Calculated properties

WC predicts that rhombohedral Ge3SeS5 in R3 (remark: doubtful: it includes the strain energy of another functional's geometry) has a formation energy from the elements of -0.25 eV atom⁻¹.
PBEsol predicts that hexagonal Ti-Ir-Pd-In compound Ti3IrPdIn3 in P-6 has a theoretical band gap of 0.00 eV.
LDA predicts that orthorhombic GaAlPAs in Pmm2 has a lowest zone-centre optic mode frequency (negative when imaginary) of 94.70 cm-1, an average ε_∞ of 10.35 and a mean long-wavelength refractive index of 3.217.
PBEsol gives trigonal Ti-Cu compound Ti5Cu7 in P-3m1 (remark: doubtful) a largest local spin magnetic moment μ_spin of 0.527 μ_B.
HSE06 gives KPH in P1 (+3% uniaxial strain along [100]) an electron band mass of 0.50 m₀.
MACE-MPA-0 (machine-learned potential) gives tetragonal Mg-La-Co-Cd compound MgLa2CoCd in P4/mmm a lowest zone-centre optic mode frequency (negative when imaginary) of 37.41 cm-1.
HSEsol gives monoclinic strontium tungsten oxide SrW2O6 in C2/m a theoretical band gap of 2.46 eV.
PBEsol predicts that tetragonal Ba-Sr-Zn compound Ba2Sr2Zn in I4/mmm (uniaxial strain ∥ [100]: +2.25%) has a D(E) averaged from about 0.2 eV below to about 0.2 eV above E_F of 1.154 states/eV per atom, an E_strained − E_unstrained of 1.518 meV/atom and a uniaxial tensile stress (negative in compression) of 0.572 GPa.
r2SCAN gives orthorhombic Pt-Al compound Pt2Al in Pmma ((001) plane strained biaxially by +3%, remaining dimensions unchanged) a mean NN distance of 2.631 Å, a minimum first-shell coordination distance d_min of Al of 2.570 Å and a longest Al–X distance (X = first-shell neighbor) of 3.076 Å.
r2SCAN predicts that Ni2CuSn in Fm-3m has a cell parameter a of 5.922 Å, a mass per unit volume of 9.583 g/cc and a mean NN distance of 2.564 Å. In experiments on it, a = 5.934 Å (D0_3).
HSE06 predicts that rhombohedral lanthanum nickel oxide LaNiO3 in R-3c (uniaxial strain ∥ [1-100]: -1.2%) (remark: doubtful: the cells may differ in a second way, such as a distortion that only some of them made, so their differences needn't come from the stated change) has a D(E) averaged from about 0.2 eV below to about 0.2 eV above E_F of 0.220 states/eV per atom, an E_strained − E_unstrained of -0.491 meV/atom and a uniaxial tensile stress (negative in compression) of -1.282 GPa.
PBEsol predicts that orthorhombic magnesium chromium iron boride MgCrFe2B4 in Pmmm has a longitudinal wave speed c_L in a polycrystal of 8.280 km s⁻¹, a polycrystalline transverse sound velocity of 4.967 km s⁻¹ and a Θ_D (elastic) of 790.6 K.